Computed values

When a neutral W-on-Cu antisite in tetragonal WPt2Cu (P4/mmm) (32-atom cell) is calculated with r2SCAN meta-GGA, the average nearest-neighbor outward relaxation at the defect site is -0.009 Å and the greatest distance moved by any host atom is 0.038 Å. When the neutral P vacancy in tetragonal CeNi2P2 (I4/mmm) (25-atom cell) is calculated with r2SCAN meta-GGA, the average nearest-neighbor outward relaxation at the defect site is 0.060 Å and the greatest distance moved by any host atom is 0.075 Å. We ran r2SCAN meta-GGA on the neutral Be vacancy (site 2 of 3) in tetragonal Be12Pd (I4/mmm) (52-atom cell) and found that its average nearest-neighbor outward relaxation at the defect site is -0.003 Å and its greatest distance moved by any host atom is 0.320 Å. We ran r²SCAN+rVV10 on the neutral O vacancy (next to 2 Sn and 2 Zn) in orthorhombic Sn2ZnO3 (Pmmn) (24-atom cell) and found that its average nearest-neighbor outward relaxation at the defect site is -0.220 Å and its greatest distance moved by any host atom is 0.966 Å.